First-principles data

Within r2SCAN+rVV10, a vacuum-separated ZrO₂ (1̄11) slab containing 5 cation layers and constructed from the monoclinic structure (space group P21/c) (after adsorption of 3 H₂O per 44 Å² on each of the two surfaces) (remark: not checked against measurements; sensitive to the arrangement of H; the k-mesh can miss a band edge) is found to have an electron affinity from the bulk CBM, averaged over both surfaces of 2.07 eV.

The band of the bend of SiH bonded to Ge and two Si (mixed with the bend of SiH bonded to three Si; 2 modes per cell) at the reacting site after the step SiH2Cl2(g) → SiHCl2* + H* (at two bonded surface atoms (bare Ge and bare Ge)) on otherwise H-covered Si(110) (1.3 nm² cell) was studied in rev-vdW-DF2 (remark: not checked against measurements; the product may have lower forms), where its infrared intensity per cell for polarization perpendicular to the surface equals 2.3 km/mol.